At the DFT (LDA) level, rhombohedral Ti2Si in R-3m shows a volume of 16 Å³/atom. At the PBE+D3(BJ) level, hexagonal Al2SeS in P-6m2 (biaxially strained by +0.75% in the (0001) plane) shows a static permittivity of 8. At the DFT-PBEsol level, trigonal Sc3In2AlN6 in P3m1 (biaxially strained by +1.5% in the (0001) plane) shows a volume of 11 Å³/atom. According to DFT-PBE, orthorhombic Ga2AlSb3 in Imm2 has a longest distance from Al to its first shell of neighbours of 2.698 Å. At the DFT-PBEsol level, WS3 in P21/c shows a density of 4.831 g/cm³, a mean distance to the nearest neighbour of 2.196 Å, a lattice constant a of 5.793 Å, a lattice constant b of 5.792 Å, a lattice constant c of 11.47 Å and a β of the conventional cell of 90.08 °. At the GW (G0W0 from LDA) level, WMoTe4 in P-6m2 shows a computed smallest direct gap of 1.321 eV. At the PBE0@PBE level, orthorhombic Al3B5N8 in Pmm2 shows a computed band gap of 5.0 eV. According to PBE+D3(BJ), trigonal InGaSeS in P3m1 has a volume of 25 Å³/atom.